{"compound": "HfO2", "space_group": "Pca21", "system": "Al on Hf's site, charge +1, spin 1, about C1 symmetry, nucleus: O with 3 Hf at 2.00 to 2.22 Å, 2.67 Å from the atom with the most spin", "method": "HSE06", "remark": "a lower, rearranged state exists; the electron may be partly the host's own", "net p spin on the atom (in its PAW sphere) [electrons]": 0.046}
{"compound": "β-silicon nitride", "system": "substitutional Al on the Si site (Al_{Si}), charge 0, spin 1/2, about Cs symmetry, nucleus: N with 2 Si at 1.77 Å and 1 Al at 1.91 Å, with the most spin", "method": "HSE06", "net p spin on the atom (in its PAW sphere) [electrons]": 0.461}